A neutral Ga antisite on the Sc site (Ga_Sc) in GaScN2 (space group R-3m) (28-atom supercell, referenced to the pure elements) was studied in MACE-MPA-0 (machine-learned potential), where its formation energy equals 3.89 eV.